Calculated properties

Within r2SCAN meta-GGA, vacancy on the Ir sublattice at the (110) antiphase domain boundary of IrAl in Pm3̄m (with a shift of 1/2[1-11], after sliding sideways from the ideal structure) is found to have a relaxation volume at a bulk-like site far from the fault plane of -5.4 Å^3.
Within harmonic transition-state theory on optB88-vdW//rev-vdW-DF2, CH₃C* -> CH₂C* + H* on PtSi(011) with Si termination, in the b < a < c setting (remark: the same calculation in rev-vdW-DF2 missed its lab check on barriers; the surface itself rearranges) is found to have a base-10 logarithm of the forward reaction rate constant in s⁻¹ at 200 °C of 3.6, a base-10 logarithm of the forward reaction rate constant in s⁻¹ at 300 °C of 5.2, a base-10 logarithm of the forward reaction rate constant in s⁻¹ at 400 °C of 6.3 and a log₁₀(k_−1/s⁻¹), reverse step, per site with θ = 1 for each reacting adsorbate, T = 300 °C of 3.6.